At the r²SCAN+rVV10 level, CsBaSb [No. 129] shows a NN Ba–Sb separation of 3.47 Å and a NN Cs–Sb separation of 3.76 Å.
According to r²SCAN+rVV10, C₃₂H₂₄Cl₂Cu₂N₄O₆ [No. 2] has a NN H–O separation of 0.99 Å, a NN H–C separation of 1.08 Å, a NN C–O separation of 1.25 Å, a NN N–C separation of 1.32 Å, a minimum C–C interatomic distance of 1.36 Å and a NN Cu–O separation of 1.94 Å.
According to r2SCAN, ScMn₂Al₁₀ [No. 63] has a NN Mn–Al separation of 2.53 Å, a minimum Al–Al interatomic distance of 2.59 Å and a NN Sc–Al separation of 3.07 Å.
At the r2SCAN level, CaLaMgAg [No. 216] shows a NN Ca–Ag separation of 3.34 Å and a NN La–Mg separation of 3.34 Å.
At the r2SCAN level, La12SnSi5 [Immm] shows a minimum Si–Si interatomic distance of 2.39 Å, a NN La–Si separation of 3.08 Å and a NN La–Sn separation of 3.49 Å.
At the r2SCAN level, V2Rh6Ir [C2/m] shows a NN V–Rh separation of 2.58 Å, a minimum Rh–Rh interatomic distance of 2.60 Å and a NN V–Ir separation of 2.64 Å.
According to r2SCAN, YCd3P3 [P63/mmc] has a NN Cd–P separation of 2.44 Å and a NN Y–P separation of 2.90 Å.
According to r2SCAN, Ba₂Zn₂GeSi [No. 99] has a NN Zn–Si separation of 2.64 Å, a NN Zn–Ge separation of 2.69 Å and a NN Ba–Zn separation of 3.30 Å.
At the r²SCAN+rVV10 level, C₈H₁₂ClNO₆ [No. 2] shows a NN H–O separation of 0.98 Å, a NN H–N separation of 1.02 Å, a NN C–H separation of 1.08 Å, a NN C–O separation of 1.36 Å, a minimum C–C interatomic distance of 1.38 Å and a NN O–Cl separation of 1.44 Å.
According to r2SCAN, HoRh₃C [No. 221] has a NN Rh–C separation of 2.07 Å and a NN Ho–Rh separation of 2.92 Å.
At the r2SCAN level, NiPdCu [No. 107] shows a NN Ni–Cu separation of 2.47 Å and a NN Ni–Pd separation of 2.59 Å.
According to r2SCAN, HoTmO₂(OH)₂ [No. 6] has a NN O–H separation of 0.96 Å, a NN Tm–O separation of 2.22 Å and a NN Ho–O separation of 2.24 Å.
According to r²SCAN+rVV10, Fr₃Ag₃As₂ [No. 166] has a NN Ag–As separation of 2.54 Å, a NN Fr–As separation of 3.66 Å and a minimum Fr–Fr interatomic distance of 4.03 Å.
According to r2SCAN, CeZrN₂Te [No. 11] has a NN Zr–N separation of 2.10 Å, a NN Ce–N separation of 2.25 Å and a NN Zr–Te separation of 3.07 Å.
At the r2SCAN level, Mg2ZrNb3N6 [C2/m] shows a NN Nb–N separation of 2.11 Å, a NN Mg–N separation of 2.18 Å and a NN Zr–N separation of 2.22 Å.
At the r2SCAN level, NbV₂Mo₃ [No. 123] shows a NN V–Mo separation of 2.66 Å and a NN Nb–Mo separation of 2.75 Å.
According to r2SCAN, LaIn₈ [No. 139] has a minimum In–In interatomic distance of 3.14 Å and a NN La–In separation of 3.43 Å.
According to r2SCAN, MoFeSn [No. 216] has a NN Fe–Sn separation of 2.53 Å and a NN Mo–Fe separation of 2.53 Å.
At the r²SCAN+rVV10 level, Tl₃CrSb₃S₈ [No. 166] shows a NN Cr–S separation of 2.46 Å, a NN Sb–S separation of 2.71 Å and a NN Tl–S separation of 3.09 Å.
At the r2SCAN level, TaMnSi₂ [No. 71] shows a NN Mn–Si separation of 2.31 Å, a minimum Si–Si interatomic distance of 2.33 Å and a NN Ta–Si separation of 2.65 Å.
According to r²SCAN+U, K₂NaCo(NO₂)₆ [No. 202] has a NN N–O separation of 1.23 Å, a NN Co–N separation of 1.95 Å, a NN Na–O separation of 2.74 Å and a NN K–O separation of 2.95 Å.
At the r²SCAN+rVV10 level, Hg₅I₂ [No. 12] shows a minimum Hg–Hg interatomic distance of 2.64 Å and a NN Hg–I separation of 2.76 Å.
According to r²SCAN+rVV10, Pd2PtSe6 [C2/m] has a NN Pd–Se separation of 2.50 Å and a NN Pt–Se separation of 2.50 Å.
According to r2SCAN, Mg₁₃Ir₃ [No. 167] has a NN Mg–Ir separation of 2.69 Å.
According to r²SCAN+rVV10, Cs₂NaTaSe₄ [No. 70] has a NN Ta–Se separation of 2.40 Å, a NN Na–Se separation of 2.83 Å and a NN Cs–Se separation of 3.66 Å.
According to r2SCAN, MnCu₄Zn₁₅ [No. 123] has a NN Cu–Zn separation of 2.62 Å, a minimum Zn–Zn interatomic distance of 2.63 Å and a NN Mn–Zn separation of 2.67 Å.
According to r2SCAN, Sc₃Ni₄P₄ [No. 71] has a NN Ni–P separation of 2.24 Å and a NN Sc–P separation of 2.68 Å.
At the r²SCAN+rVV10 level, Ba₂AuTe₂F₂ [No. 115] shows a NN Ba–F separation of 2.68 Å and a NN Au–Te separation of 2.70 Å.
According to r²SCAN+rVV10, Hg(AsF6)F [P21/c] has a NN As–F separation of 1.73 Å and a NN Hg–F separation of 2.09 Å.
According to r²SCAN+U+rVV10, Na₂MnInCl₆ [No. 146] has a NN Mn–Cl separation of 2.50 Å, a NN In–Cl separation of 2.69 Å and a NN Na–Cl separation of 2.72 Å.
At the r²SCAN+U level, Bi25MnO40 [C2] shows a NN Mn–O separation of 1.69 Å and a NN Bi–O separation of 2.06 Å.
At the r2SCAN level, CaMgNbO4F [C2/c] shows a NN Nb–O separation of 1.83 Å, a NN Mg–F separation of 1.98 Å and a NN Ca–F separation of 2.26 Å.